Q: What does r2SCAN+rVV10 on rescaled rev-vdW-DF2 geometries give for subsurface Cl interstitial at the Si-terminated TaSi2(10-12) surface (1.0 Cl atoms/nm², most stable site up to 2.15 Å deep) (remark: the same calculation in rev-vdW-DF2 missed its lab check on pure metals; a host atom moved far off its site; metastable, as a structure with a displaced host atom lies over 1 eV lower; reference state: a host atom moved far off its site)?
A: The energy relative to Cl on the surface is 7.05 eV.

Task: estimate the G0W0@ωB97X-D3(BJ)//ωB97X-D3(BJ) result for gaseous InMe2(O2CH) (name: (formato)dimethylindium).
Answer: binding energy of occupied level 1 (counted from the highest, with levels of like energy grouped) 10.0 eV